DFT results

Task: estimate the r2SCAN+SOC result for As substituting for Sn (next to 4 Ag, 2 Cu and 8 Ni) in Ni8AgCu3Sn4 (P4/mmm) (1 in 8).
Answer: density of states within about 0.4 eV of the Fermi level 0.549 states/eV per atom